Computed values

amorphous phase of In-Ga-Zn-O with 3:2:1 cation stoichiometry, In atom (bonded to 5 O; to 6 O without the defect; 2.24 Å from the defect) at an O vacancy (charge +2; the missing O was bonded to 4 In; nearest metals In at 2.2 Å, In at 2.4 Å, In at 2.5 Å, In at 2.5 Å and In at 3.0 Å); DFT-r2SCAN (remark: not checked against measurements; a learned potential made the glass; without the cell's charged background, about 0.2 eV higher per unit of positive charge; with the core hole its sign may differ); initial-state In 1s binding-energy shift (relative to its element's mean in the defect-free film): -0.20 eV; initial-state In 1s binding-energy shift (relative to the same atom without the defect): 0.26 eV
In2O3 in the amorphous state, In atom (bonded to 5 O and 2 H; to 6 O without the defect; 2.02 Å from the defect) at an O vacancy holding two H (charge 0; as two H on metals; the missing O was bonded to 4 In; nearest metals In at 2.0 Å, In at 2.2 Å, In at 2.3 Å, In at 2.4 Å and In at 3.3 Å); DFT-r2SCAN (remark: not checked against measurements; a learned potential made the glass; with the core hole its sign may differ); initial-state In 1s binding-energy shift (relative to its element's mean in the defect-free film): 0.55 eV; initial-state In 1s binding-energy shift (relative to the same atom without the defect): 0.36 eV
amorphous In-Ga-O with In:Ga = 2:1, In atom (bonded to 5 O; 3.82 Å from the defect) at interstitial H (charge +1; as a hydroxyl; nearest metals Ga at 2.6 Å, In at 2.7 Å, In at 2.8 Å, In at 2.8 Å and Ga at 3.1 Å); DFT-r2SCAN (remark: not checked against measurements; a learned potential made the glass; without the cell's charged background, about 0.2 eV higher per unit of positive charge; with the core hole its sign may differ); initial-state In 1s binding-energy shift (relative to its element's mean in the defect-free film): 0.59 eV; initial-state In 1s binding-energy shift (relative to the same atom without the defect): 0.07 eV
amorphous In-Ga-O with In:Ga = 1:1, In atom (bonded to 6 O; 2.65 Å from the defect) at an O vacancy holding one H (charge -1; as H on metal; the missing O was bonded to 3 In and 1 Ga; nearest metals Ga at 1.9 Å, In at 2.4 Å, In at 2.6 Å, In at 2.7 Å and In at 3.1 Å); DFT-r2SCAN (remark: not checked against measurements; a learned potential made the glass; it may ionize in a larger cell; metals trap two of the electrons, and in HSE06 such forms are almost never as stable as charge +1; includes a lasting rearrangement of the glass; without the cell's charged background, about 0.2 eV higher per unit of positive charge; with the core hole its sign may differ); initial-state In 1s binding-energy shift (relative to its element's mean in the defect-free film): 0.43 eV; initial-state In 1s binding-energy shift (relative to the same atom without the defect): 0.32 eV
amorphous In-Zn oxide (In:Zn = 2:1), In atom (bonded to 5 O; 2.56 Å from the defect) at interstitial H (charge -1; as a hydroxyl; nearest metals In at 2.4 Å, In at 2.5 Å, In at 2.6 Å, Zn at 2.6 Å and In at 2.9 Å); DFT-r2SCAN (remark: not checked against measurements; a learned potential made the glass; the structure isn't a minimum in HSE06; it may ionize in a larger cell; metals trap two of the electrons, and in HSE06 such forms are almost never as stable as charge +1; includes a lasting rearrangement of the glass; without the cell's charged background, about 0.2 eV higher per unit of positive charge; with the core hole its sign may differ); initial-state In 1s binding-energy shift (relative to its element's mean in the defect-free film): 0.07 eV; initial-state In 1s binding-energy shift (relative to the same atom without the defect): 0.08 eV
amorphous phase of In-Ga-Zn-O with 2:1:3 cation stoichiometry, In atom (bonded to 6 O; 3.21 Å from the defect) at interstitial H (charge -1; as H on metal; nearest metals Zn at 1.7 Å, In at 1.8 Å, Zn at 2.7 Å, Zn at 2.8 Å and Zn at 3.0 Å); DFT-r2SCAN (remark: not checked against measurements; a learned potential made the glass; usually not the lowest form at this charge; includes a lasting rearrangement of the glass; without the cell's charged background, about 0.2 eV higher per unit of positive charge; with the core hole its sign may differ); initial-state In 1s binding-energy shift (relative to its element's mean in the defect-free film): 0.01 eV; initial-state In 1s binding-energy shift (relative to the same atom without the defect): -0.08 eV
amorphous In-Ga-O with In:Ga = 1:2, In atom (bonded to 6 O; to 5 O without the defect; 3.51 Å from the defect) at interstitial H (charge -1; as H on metal; nearest metals Ga at 1.7 Å, In at 2.1 Å, Ga at 2.5 Å, Ga at 3.1 Å and Ga at 3.4 Å); DFT-r2SCAN (remark: not checked against measurements; a learned potential made the glass; usually not the lowest form at this charge; without the cell's charged background, about 0.2 eV higher per unit of positive charge; with the core hole its sign may differ); initial-state In 1s binding-energy shift (relative to its element's mean in the defect-free film): 0.32 eV; initial-state In 1s binding-energy shift (relative to the same atom without the defect): 0.03 eV
amorphous In-Ga-O with In:Ga = 3:1, In atom (neighbours O at 2.11, 2.14, 2.27, 2.28 and 2.37 Å; H at 1.84 Å; nearest metal Ga at 3.30 Å; 1.84 Å from the defect) at interstitial H (charge -1; as H on metal; nearest metals In at 1.8 Å, In at 2.1 Å, In at 2.8 Å, In at 2.9 Å and In at 3.5 Å); DFT-r2SCAN (remark: not checked against measurements; a learned potential made the glass; usually not the lowest form at this charge; without the cell's charged background, about 0.2 eV higher per unit of positive charge; with the core hole its sign may differ); initial-state In 1s binding-energy shift (relative to its element's mean in the defect-free film): 0.15 eV; initial-state In 1s binding-energy shift (relative to the same atom without the defect): -0.01 eV
amorphous In-Ga-Zn oxide (In:Ga:Zn = 1:3:6), In atom (with a share of the trapped electrons; neighbours O at 2.21, 2.24, 2.36 and 2.37 Å; nearest metal In at 3.07 Å; 2.1 Å from the defect) at an O vacancy holding one H (charge -1; as H on metal; the missing O was bonded to 3 In and 1 Zn; nearest metals In at 2.1 Å, Zn at 2.3 Å, In at 2.4 Å, In at 2.4 Å and In at 3.1 Å); DFT-r2SCAN (remark: not checked against measurements; a learned potential made the glass; it may ionize in a larger cell; metals trap two of the electrons, and in HSE06 such forms are almost never as stable as charge +1; without the cell's charged background, about 0.2 eV higher per unit of positive charge; with the core hole its sign may differ); initial-state In 1s binding-energy shift (relative to its element's mean in the defect-free film): 0.08 eV; initial-state In 1s binding-energy shift (relative to the same atom without the defect): -0.20 eV
amorphous In-Ga-Zn oxide (In:Ga:Zn = 10:1:1), In atom (bonded to 5 O; 3.25 Å from the defect) at interstitial H (charge +1; as a hydroxyl; nearest metals In at 2.5 Å, In at 2.6 Å, In at 2.6 Å, In at 2.7 Å and In at 3.2 Å); DFT-r2SCAN (remark: not checked against measurements; a learned potential made the glass; without the cell's charged background, about 0.2 eV higher per unit of positive charge; with the core hole its sign may differ); initial-state In 1s binding-energy shift (relative to its element's mean in the defect-free film): 0.30 eV; initial-state In 1s binding-energy shift (relative to the same atom without the defect): 0.06 eV
amorphous In-Ga-Zn oxide (In:Ga:Zn = 4:1:1), In atom (bonded to 5 O; 3.27 Å from the defect) at an O vacancy holding one H (charge +1; as H on metal; the missing O was bonded to 2 In and 1 Ga; nearest metals Ga at 1.7 Å, In at 2.4 Å, In at 2.6 Å, In at 3.3 Å and In at 3.6 Å); DFT-r2SCAN (remark: not checked against measurements; a learned potential made the glass; without the cell's charged background, about 0.2 eV higher per unit of positive charge; with the core hole its sign may differ); initial-state In 1s binding-energy shift (relative to its element's mean in the defect-free film): -0.12 eV; initial-state In 1s binding-energy shift (relative to the same atom without the defect): -0.02 eV
amorphous phase of In-Ga-Zn-O with 2:3:1 cation stoichiometry, In atom (bonded to 6 O; 3.88 Å from the defect) at an O vacancy (charge +2; the missing O was bonded to 2 In, 1 Ga and 1 Zn; nearest metals In at 2.3 Å, Zn at 2.3 Å, In at 2.9 Å, Ga at 2.9 Å and Ga at 3.4 Å); DFT-r2SCAN (remark: not checked against measurements; a learned potential made the glass; without the cell's charged background, about 0.2 eV higher per unit of positive charge; with the core hole its sign may differ); initial-state In 1s binding-energy shift (relative to its element's mean in the defect-free film): 0.13 eV; initial-state In 1s binding-energy shift (relative to the same atom without the defect): 0.05 eV
amorphous In-Ga-Zn oxide (In:Ga:Zn = 3:1:1), In atom (bonded to 6 O; to 5 O without the defect; 2.80 Å from the defect) at interstitial H (charge -1; as a hydroxyl; nearest metals Ga at 2.5 Å, In at 2.6 Å, In at 2.7 Å, Zn at 2.8 Å and In at 2.8 Å); DFT-r2SCAN (remark: not checked against measurements; a learned potential made the glass; it may ionize in a larger cell; metals trap two of the electrons, and in HSE06 such forms are almost never as stable as charge +1; without the cell's charged background, about 0.2 eV higher per unit of positive charge; with the core hole its sign may differ); initial-state In 1s binding-energy shift (relative to its element's mean in the defect-free film): 0.11 eV; initial-state In 1s binding-energy shift (relative to the same atom without the defect): -0.04 eV
amorphous In-Ga-Zn oxide (In:Ga:Zn = 5:1:6), In atom (neighbours O at 1.99, 2.09, 2.12 and 2.49 Å; H at 1.77 Å; nearest metal Zn at 2.94 Å; 1.77 Å from the defect) at an O vacancy holding one H (charge +1; as H on metal; the missing O was bonded to 2 In and 2 Zn; nearest metals In at 1.8 Å, In at 2.1 Å, Zn at 2.4 Å, Zn at 2.7 Å and Zn at 2.9 Å); DFT-r2SCAN (remark: not checked against measurements; a learned potential made the glass; includes a lasting rearrangement of the glass; without the cell's charged background, about 0.2 eV higher per unit of positive charge; with the core hole its sign may differ); initial-state In 1s binding-energy shift (relative to its element's mean in the defect-free film): 0.31 eV; initial-state In 1s binding-energy shift (relative to the same atom without the defect): 0.62 eV
amorphous phase of In-Ga-Zn-O with 3:1:2 cation stoichiometry, In atom (bonded to 5 O; to 6 O without the defect; 2.56 Å from the defect) at an O vacancy (charge +2; the missing O was bonded to 2 In and 1 Zn; nearest metals Zn at 2.2 Å, In at 2.6 Å, In at 2.6 Å, Zn at 2.9 Å and In at 3.1 Å); DFT-r2SCAN (remark: not checked against measurements; a learned potential made the glass; without the cell's charged background, about 0.2 eV higher per unit of positive charge; with the core hole its sign may differ); initial-state In 1s binding-energy shift (relative to its element's mean in the defect-free film): 0.00 eV; initial-state In 1s binding-energy shift (relative to the same atom without the defect): 0.48 eV
amorphous In-Zn-O with In:Zn = 5:1, In atom (neighbours O at 2.10, 2.12, 2.16, 2.17, 2.18 and 2.37 Å; nearest metal Zn at 3.14 Å), quenched, defect-free, sample ID 6; DFT-r2SCAN (remark: not checked against measurements; a learned potential made the glass); initial-state In 1s binding-energy shift (relative to its element's mean in the defect-free film): -0.37 eV
amorphous In-Zn oxide (In:Zn = 1:1), In atom (bonded to 6 O; 3.99 Å from the defect) at an O vacancy (charge 0; the missing O was bonded to 1 In and 2 Zn; nearest metals Zn at 1.4 Å, Zn at 1.7 Å, In at 1.9 Å, Zn at 3.4 Å and Zn at 3.5 Å); DFT-r2SCAN (remark: not checked against measurements; a learned potential made the glass; with the core hole its sign may differ); initial-state In 1s binding-energy shift (relative to its element's mean in the defect-free film): -0.45 eV; initial-state In 1s binding-energy shift (relative to the same atom without the defect): -0.03 eV
amorphous In-Zn-O with In:Zn = 1:5, In atom (bonded to 6 O; 3.24 Å from the defect) at interstitial H (charge -1; as H on metal; nearest metals Zn at 1.7 Å, In at 1.9 Å, In at 2.8 Å, Zn at 2.8 Å and Zn at 2.9 Å); DFT-r2SCAN (remark: not checked against measurements; a learned potential made the glass; usually not the lowest form at this charge; without the cell's charged background, about 0.2 eV higher per unit of positive charge; with the core hole its sign may differ); initial-state In 1s binding-energy shift (relative to its element's mean in the defect-free film): -0.46 eV; initial-state In 1s binding-energy shift (relative to the same atom without the defect): -0.06 eV
low-density amorphous structure of InGaZnO4 at 5.24 grams per cubic centimetre, In atom (bonded to 4 O; 3.17 Å from the defect) at an O vacancy with one H 3.1 Å away (charge -1; as H on metal; the missing O was bonded to 1 In, 2 Ga and 1 Zn; the metals nearest to the vacant site are Zn at 1.6 Å, In at 2.0 Å, Ga at 2.3 Å, In at 3.2 Å and Ga at 3.4 Å); DFT-r2SCAN (remark: not checked against measurements; a learned potential made the glass; it may ionize in a larger cell; metals trap two of the electrons, and in HSE06 such forms are almost never as stable as charge +1; without the cell's charged background, about 0.2 eV higher per unit of positive charge; with the core hole its sign may differ); initial-state In 1s binding-energy shift (relative to its element's mean in the defect-free film): 0.34 eV; initial-state In 1s binding-energy shift (relative to the same atom without the defect): 0.17 eV
amorphous In-Ga-Zn oxide (In:Ga:Zn = 1:4:1), In atom (neighbours O at 2.03, 2.13, 2.22, 2.26, 2.41 and 2.41 Å; nearest metal Ga at 3.00 Å), defect-free, quenched sample 4; DFT-r2SCAN (remark: not checked against measurements; a learned potential made the glass); initial-state In 1s binding-energy shift (relative to its element's mean in the defect-free film): 0.43 eV
amorphous phase of In-Ga-Zn-O with 2:1:1 cation stoichiometry, In atom (bonded to 7 O; 3.49 Å from the defect) at an O vacancy with one H 2.2 Å away (charge -1; as H on metal; the missing O was bonded to 1 In and 2 Ga; the metals nearest to the vacant site are Ga at 1.0 Å, Ga at 1.8 Å, In at 2.7 Å, In at 3.0 Å and Zn at 3.4 Å); DFT-r2SCAN (remark: not checked against measurements; a learned potential made the glass; metals trap two of the electrons, and in HSE06 such forms are almost never as stable as charge +1; without the cell's charged background, about 0.2 eV higher per unit of positive charge; with the core hole its sign may differ); initial-state In 1s binding-energy shift (relative to its element's mean in the defect-free film): 0.12 eV; initial-state In 1s binding-energy shift (relative to the same atom without the defect): -0.02 eV
amorphous In-Zn-O with In:Zn = 1:2, In atom (bonded to 6 O; 2.85 Å from the defect) at interstitial H (charge -1; as a hydroxyl; nearest metals In at 2.5 Å, In at 2.6 Å, In at 2.8 Å, In at 2.9 Å and In at 3.3 Å); DFT-r2SCAN (remark: not checked against measurements; a learned potential made the glass; metals trap two of the electrons, and in HSE06 such forms are almost never as stable as charge +1; includes a lasting rearrangement of the glass; without the cell's charged background, about 0.2 eV higher per unit of positive charge; with the core hole its sign may differ); initial-state In 1s binding-energy shift (relative to its element's mean in the defect-free film): 0.14 eV; initial-state In 1s binding-energy shift (relative to the same atom without the defect): 0.17 eV
amorphous In-Ga-Zn oxide (In:Ga:Zn = 5:1:3), In atom (with a share of the trapped electrons; neighbours O at 2.13, 2.18 and 2.29 Å; nearest metal Zn at 2.63 Å; 2.85 Å from the defect) at interstitial H (charge -1; as a hydroxyl; nearest metals Ga at 2.3 Å, Zn at 2.4 Å, In at 2.7 Å, Zn at 2.8 Å and In at 2.9 Å); DFT-r2SCAN (remark: not checked against measurements; a learned potential made the glass; it may ionize in a larger cell; metals trap two of the electrons, and in HSE06 such forms are almost never as stable as charge +1; includes a lasting rearrangement of the glass; without the cell's charged background, about 0.2 eV higher per unit of positive charge; with the core hole its sign may differ); initial-state In 1s binding-energy shift (relative to its element's mean in the defect-free film): 0.14 eV; initial-state In 1s binding-energy shift (relative to the same atom without the defect): 0.09 eV
amorphous phase of In-Ga-Zn-O with 1:1:4 cation stoichiometry, In atom (with a share of the trapped electrons; neighbours O at 2.16, 2.20, 2.29, 2.40 and 2.55 Å; nearest metal Zn at 2.65 Å; 5.23 Å from the defect) at interstitial H (charge -1; as a hydroxyl; nearest metals Ga at 2.4 Å, Ga at 2.6 Å, Ga at 2.6 Å, Zn at 2.7 Å and Zn at 2.8 Å); DFT-r2SCAN (remark: not checked against measurements; a learned potential made the glass; it may ionize in a larger cell; metals trap two of the electrons, and in HSE06 such forms are almost never as stable as charge +1; includes a lasting rearrangement of the glass; without the cell's charged background, about 0.2 eV higher per unit of positive charge; with the core hole its sign may differ); initial-state In 1s binding-energy shift (relative to its element's mean in the defect-free film): -0.02 eV; initial-state In 1s binding-energy shift (relative to the same atom without the defect): -0.10 eV